| Compound | System | Theory | Remark | d$_{min}$(O–Zr) [angstrom] | O-Zr bond length (max) [angstrom] | O(surface)-Hf(adsorbate) bond distance [angstrom] |
|---|---|---|---|---|---|---|
| hydroxylated m-ZrO$_2$(-111) slab with 4.5 bridge-bonded OH per nm² of surface | surface O atom (bonded to 3 Zr, and to Hf of the adsorbate; 0.8 Å below the adsorbate-free surface's top heavy atom) beside intact adsorbed Hf(NEtMe)4, coverage 0.75 per nm² | r²SCAN+rVV10 | at best metastable, as a reacted form is lower; a bond of the surface opens | 2.17 | 2.28 | 2.42 |